{"formula": "nickel(II) perrhenate", "sg": "P-3m1", "xc": "r2SCAN", "maximum local spin moment [Bohr magnetons]": 1.708}
{"formula": "BaCuCrS3", "sg": "P21/m", "xc": "r2SCAN+rVV10", "maximum local spin moment [Bohr magnetons]": 2.914}
{"formula": "DyAgCu4", "sg": "F-43m", "xc": "HISS", "maximum local spin moment [Bohr magnetons]": 4.354}
{"formula": "H2FePO5", "sg": "C2/c", "xc": "r2SCAN", "remark": "not the ground state", "maximum local spin moment [Bohr magnetons]": 4.067}
{"formula": "InAl5As6", "sg": "R3", "case": "V_As[0] (site 1 of 4), 24-atom simulation cell", "xc": "MS1", "maximum local spin moment [Bohr magnetons]": 0.077}
{"formula": "NdO2", "sg": "C2/m", "xc": "PBEsol", "maximum local spin moment [Bohr magnetons]": 2.818}
{"formula": "Rb5NaO2Te", "sg": "P4/mmm", "case": "V_Rb[0] (12-fold site), 36-atom simulation cell", "xc": "PBEsol", "maximum local spin moment [Bohr magnetons]": 0.244}
{"formula": "Ca2MnBr6", "sg": "C2/m", "xc": "SCAN", "maximum local spin moment [Bohr magnetons]": 4.529}